Ir(hfac)(CO)2* → Ir(CO)2* + hfac* on the Ir(211) surface, hfac: hexafluoroacetylacetonate | rev-vdW-DF2 | d(Ir–O) at the transition state for the bond being cleaved 3.08 angstrom | magnitude of the imaginary frequency at the transition state in the rigid-slab approximation 49 cm⁻¹ | transition-state net Bader charge of the adsorbate -0.76 e | ZPE correction to the forward barrier 0.01 eV
Ir(CH3C(O)CHC(CH2)O)* → Ir* + CH3C(O)CHC(CH2)O* on IrAl(110) (mixed Al/Ir termination) | rev-vdW-DF2 (remark: an earlier saddle may be higher; the saddle is mainly another motion than the bond's breaking) | d(Ir–O) at the transition state for the bond being cleaved 2.56 angstrom | magnitude of the imaginary frequency at the transition state in the rigid-slab approximation 56 cm⁻¹ | transition-state net Bader charge of the adsorbate -1.74 e | ZPE correction to the forward barrier 0.01 eV